Al [Fm-3m], Mn-Ti pair (Mn on Al's site and Ti on Al's site), 108-site supercell, 4.91 Å apart, on lattice sites 4.88 Å apart, sharing 2 host neighbours, antiparallel moments by PBEsol on rescaled r²SCAN geometries (remark: the same calculation in r2SCAN missed its lab check on indium's pairs in Cu and Ag; may not be converged with the k-mesh) → E_bind (> 0 attractive, < 0 repulsive) 0.064 eV
Al₃Cu₂ [P3̄m1], Cl at a vacancy of Cu near Cu on Al's site, replacing one 2d Al atom by r²SCAN (remark: not checked against measurements) → formation energy relative to that of off-center Cl on Al's site, at the 2d Al site -0.17 eV
aqueous Al-N scission with HF as the etching species (Al(OH)₂(H₂O)-NH₂ cluster for AlN), 3 further explicit waters, etchant at 1 mol/L, a path on which the metal first binds the new group by ωB97M-V/SMD//B3LYP-D4 (remark: this method missed its lab check; includes the metal's uptake of water; the metal may hold too few waters) → Gibbs free energy of the reactant complex relative to the separated reactants at 25 °C -0.5 kJ mol⁻¹, free energy of TS1 (Al–F formation with H transfer) relative to the isolated reactants at 25 °C 25.1 kJ mol⁻¹, Gibbs free energy change from the separated reactants to the bond-intact intermediate bearing a new non-water ligand on the metal center at 25 °C -34.5 kJ mol⁻¹, G_rel(TS2) at 25 °C (Al–N bond rupture, isolated reactants = 0) -1.0 kJ mol⁻¹, product-complex free energy at 25 °C, referenced to the free reactants -46.3 kJ mol⁻¹
the gas-phase protolysis TaH3Cp2 + CH3OH → TaH2(CH3O)Cp2 + H2 by r²SCAN-D4//ωB97X-D3(BJ) (remark: the same calculation in ωB97M-V missed its lab check on transition metals' reaction enthalpies) → reaction enthalpy ΔHr (298 K) -30.5 kJ mol⁻¹
a-InGaO (In:Ga = 1:1), O atom (bonded to 2 In and 1 Ga; 3.59 Å from the defect) at an O vacancy (charge +2; the missing O was bonded to 4 In; nearest metals In at 2.1 Å, In at 2.2 Å, In at 2.2 Å, In at 2.2 Å and Ga at 3.4 Å) by HSE06 on r²SCAN geometries (remark: such values missed their lab check; a learned potential made the glass) → ¹⁷O quadrupole coupling constant (C_Q) 5.85 MHz
Ni monomer at a close-packed step on Ir(100) by transition-state theory on r²SCAN+rVV10 (remark: this method missed its lab check on barriers; functionals disagree on its spin) → jump rate per path parallel to the step at its foot, 25 °C 0.27 s⁻¹, jump rate per path parallel to the step at its foot, 100 °C 140 s⁻¹, jump rate per path parallel to the step at its foot, 250 °C 170000 s⁻¹, jump rate per path parallel to the step at its foot, 400 °C 8.7e+06 s⁻¹
YF₃(010) with one added YF₃ unit, reaction Y(hfac)* + 2 F* → YF2(hfac)(g) at the added Y atom (originally bonded to 6 F), 1.66 nm² cell by HSE06-D3(BJ)//r²SCAN+rVV10 (remark: not checked against measurements) → E_des of the etch product 3.06 eV
wurtzite gallium nitride, Be–Zn defect pair (Be(Ga)–Zn(Ga)), net spin 1 μB at charge -1 and 0 μB at charge -2 by HISS (remark: the pair isn't bound at some charges; such barriers missed their lab check, and real ones can be far lower) → ΔEb for electron capture, q = -1 (classical, from potential energy curves along the configuration coordinate) 0.57 eV, electron capture barrier from Marcus theory (initial charge state -1) 0.82 eV, Marcus barrier for hole capture in charge state -2 0.08 eV
Mo-for-Ru substitution at the CSL interface of RuAl(110) and WC-type TaN(0001) (Ta-terminated), one solute atom per 1.51 nm², matched at 6:10 surface cells, rotated by 24.7°, TaN strained by 1.6% and -0.5% by RPBE (remark: the same calculation in r2SCAN missed its lab check; an idealized interface, with no sites tried inside the TaN; the conductor would break within itself first) → Rice-Wang strengthening energy per solute atom (positive = strengthening, negative = embrittling), solute remaining on the RuAl surface -0.74 eV
reaction Mo(C6H6)2* → Mo(cyclo[CCHCHCHCHCH])(C6H6)* + H* on Si-terminated tetragonal MoSi2(112) by RPBE//rev-vdW-DF2 (remark: the barrier may be too low, as DFT didn't follow the whole path; the barrier may be far too high, as the top wasn't joined to the reactant; no saddle, as the path falls straight to the products; the reactant is unbound in this method, so this means little) → Ea along the proposed path (from the adsorbed reactant) 0.61 eV
amorphous In-Ga-Zn-O (In:Ga:Zn = 3:2:1), O atom (bonded to 3 In and 1 Ga; 2.60 Å from the defect) at an O vacancy (charge +2; the missing O was bonded to 4 In; nearest metals In at 2.2 Å, In at 2.4 Å, In at 2.5 Å, In at 2.5 Å and In at 3.0 Å) by r²SCAN (remark: not checked against measurements; a learned potential made the glass; without the cell's charged background, about 0.2 eV higher per unit of positive charge; with the core hole its sign may differ) → initial-state contribution to the O 1s binding energy shift from the average over O atoms in the defect-free film 0.24 eV, defect-induced initial-state shift in the O 1s binding energy of the same atom 0.36 eV
splitting of Si(CH₃)(NH₂)₂-NHSiH₃ (model cluster for SiCN) at its Si–N bond by the HF₂⁻ anion together with the NH₄⁺ cation in aqueous medium, 3 further explicit waters, etchant at 1 mol/L, its parts already together, associative path by ωB97M-V/SMD//B3LYP-D4 (remark: this method missed its lab check; the change with temperature is unreliable; probably overstates the barrier, as another protonated group would leave first; another path, with a much lower barrier, may be taken instead; ωB97M-V's Si-N barriers are far below those from measured etch rates) → Gibbs energy of activation at 80 °C taken as the largest increase from the reactants or any preceding minimum 40.3 kJ mol⁻¹, per-bond log10 TST rate (rate in s⁻¹) for 1 M preassociated etchant at T = 80 °C 6.9